lead titanium oxide (PbTiO4) [P2/c, #13] / r2SCAN+rVV10 / theoretical bandgap 1.97 eV
intermetallic V11Mn8Al5 [C2/m, #12], double counting: fixed, bands: r2scan, kelvin: 600 / r2SCAN+DMFT at 600 K with a fixed double counting, paramagnetic / energy gap from paramagnetic DMFT 0.0 eV / mass renormalisation factor within DMFT 1.43 / linear specific-heat coefficient γ (DMFT, per f.u.) 87.4 mJ/(mol K²) / largest dynamically screened local magnetic moment along a single axis in the paramagnetic phase (DMFT) 0.49 Bohr magnetons / largest equal-time local moment along one axis in DMFT 1.97 Bohr magnetons
titanium copper phosphide (TiCu3P2) [P2/m, #10] / r2SCAN+rVV10 / crystallographic density D_x 6.06 g/cm3 / formation energy with respect to competing phases 26 meV atom⁻¹ / E_coh per atom 4.55 eV per atom / density of states at the Fermi level 0.22 per eV per atom
copper iron oxide (Cu3FeO3) [Pca2_1, #29] / r2SCAN+U / crystallographic density D_x 5.11 g/cm3 / formation energy with respect to competing phases 80 meV atom⁻¹
Fe8Ni3TeO18 [P3, #143] / r2SCAN+U / crystallographic density D_x 5.61 g/cm3 / formation energy with respect to competing phases 20 meV atom⁻¹
YPaFe4 [F-43m] / r2SCAN meta-GGA / bulk modulus K 104 GPa
Ba2Fe3O7 [I-4] / r2SCAN meta-GGA / crystallographic density D_x 4.00 g/cm3 / formation energy with respect to competing phases 121 meV atom⁻¹ / E_coh per atom 5.26 eV per atom
barium zirconium phosphide (Ba5Zr2P3) [P-1, #2] / r2SCAN meta-GGA / crystallographic density D_x 3.93 g/cm3 / formation energy with respect to competing phases 53 meV atom⁻¹ / E_coh per atom 4.10 eV per atom / density of states at the Fermi level 0.30 per eV per atom
TlNiInI6 [P4/nbm] / r2SCAN+U / cell volume per atom 60.8 Å³ per atom
TmWO7P [P2_1, #4] / r2SCAN+rVV10 / cell volume per atom 12.3 Å³ per atom
calcium niobium oxide (CaNb3O6) [Immm, #71] / r2SCAN meta-GGA / crystallographic density D_x 5.65 g/cm3 / formation energy with respect to competing phases 12 meV atom⁻¹ / E_coh per atom 6.72 eV per atom
Sc3FeRu4 [P4/mmm] / r2SCAN meta-GGA / cell volume per atom 15.5 Å³ per atom
CuAuSe [Pnma] / PET-MAD, harmonic, on a structure that the potential relaxed and DFT didn't / minimum optical mode frequency at Γ from a machine-learning force field (MLFF, imaginary modes negative) 24 cm^-1 / maximum phonon frequency at Γ from a machine-learned interatomic potential (no NAC) 268 cm^-1 / phonon ω_min over cell-doubling q (ML potential, < 0 if imaginary) 21 cm^-1 / frequency of the most unstable phonon mode with a machine-learned interatomic potential (negative, or 0 if all modes are stable) 0 cm^-1 / highest phonon wavenumber calculated with a machine-learning force field 272 cm^-1 / first moment of the normalised phonon DOS from a machine-learned potential 125 cm^-1
ilmenite-type VCuO3 [R-3, #148] / r2SCAN meta-GGA / cell volume per atom 9.9 Å³ per atom
intermetallic Ni2Pd3(510) surface [I4/mmm, #139] / r2SCAN meta-GGA / surface energy per unit area 1.53 J/m^2
Mn4Zn4Ga [I4/mmm] / r2SCAN meta-GGA / cell volume per atom 14.2 Å³ per atom
CdPo [Pnnm, #58] / r2SCAN meta-GGA / formation energy with respect to competing phases 34 meV atom⁻¹
titanium manganese silicide (TiMnSi) [Pnma, #62] / r2SCAN meta-GGA / rigidity modulus 99 GPa / Young's modulus (Y) 237 GPa
intermetallic Ti3Ir8Ga(113) surface [P4/mmm, #123] / r2SCAN meta-GGA / WF 5.03 eV
chromium ruthenium oxide (CrRuO5) [P2_1, #4] / r2SCAN+rVV10 / formation enthalpy -1.43 eV per atom
yttrium copper zinc arsenide (YCuZnAs2) [P3m1, #156] / HSE06 hybrid DFT / theoretical bandgap 0.47 eV
YTh3Cr8Al6C6 [Cm] / DFT (PBEsol) / rigidity modulus 93 GPa / Young's modulus (Y) 228 GPa
nickel iridium sulfide (NiIr2S4) [Fd-3m, #227] / r2SCAN+rVV10 / cell volume per atom 16.4 Å³ per atom
nickel thorium nitride (NiTh4N4) [P4/nmm, #129] / r2SCAN meta-GGA / cell volume per atom 16.8 Å³ per atom
KGaSe2 [I-4m2] / r2SCAN+rVV10 / bulk modulus K 39 GPa
intermetallic Y6Rh5Cu [Cmmm, #65] / r2SCAN meta-GGA / cell volume per atom 20.1 Å³ per atom
CuFeAsI [C2/m, #12] / r2SCAN+rVV10 / maximum on-site magnetic moment 2.83 Bohr magnetons / saturation magnetisation μ_0M_s 0.00 T / absolute spin polarisation at the Fermi level 0.00 %
barium tin carbide (Ba4SnC3) [C2/m, #12] / HSE06 hybrid DFT / theoretical lowest direct bandgap 0.58 eV
In2SiS5 [P2_1, #4] / r2SCAN+rVV10 / net magnetic moment μ 0.00 Bohr magnetons per atom
C16H8N4Se [P21] / r2SCAN+D4 / net magnetic moment μ 0.00 Bohr magnetons per atom
Be2Sc3O2N3 [Cmc21], (100) surface / r2SCAN meta-GGA / surface energy per unit area 1.01 J/m^2
barium aluminum germanide (BaAl2Ge) [Pmmn, #59] / r2SCAN meta-GGA / net magnetic moment μ 0.00 Bohr magnetons per atom